DFT results

According to PBE, Na3CO2I3 in Cmcm, #63 has a calculated VBM–CBM gap of 3.56 eV.
At the PBE level, LiBr in F-43m shows a net magnetic moment μ of 0.00 Bohr magnetons per atom.
According to r2SCAN, NiZr3SbTe5 in P-1, #2 has a cell volume per atom of 30.2 Å^3/atom.
According to HSE06, KCuCl3 in C2/m, #12 has a maximum local magnetic moment of 0.60 μ_B and a net magnetization of 0.00 T.
According to r2SCAN+rVV10, O1-CoO2 in P-3m1, #164 has a ρ of 5.22 g/cm3 and a cohesive energy (E_coh) of 4.61 eV atom⁻¹.
According to r2SCAN, GeV5O12 in Cmmm, #65 has a net magnetic moment μ of 0.28 Bohr magnetons per atom.
According to r2SCAN, Ga2CrMoO6 in R3 has a calculated lowest direct bandgap of 1.86 eV.
According to PET-OMat, Np3Rh3Ga8 in Imm2 (temperature: 1200) has a CTE anisotropy Δα (max − min over a, b and c) between 300 K and 1200 K, from MD using a universal MLIP of 24.0 ppm/K.
According to r2SCAN, NaInSn in F-43m, #216 has a net magnetic moment μ of 0.00 Bohr magnetons per atom.
At the r2SCAN+rVV10 level, SrSnF6 in R-3, #148 shows a calculated VBM–CBM gap of 6.52 eV.
According to r2SCAN+rVV10, K2W3Mo3Te6 in Pm has a bulk modulus B of 37 GPa.
According to r2SCAN, KLiBeF4 in P3, #143 has a ρ of 2.65 g/cm3 and a cohesive energy (E_coh) of 4.70 eV atom⁻¹.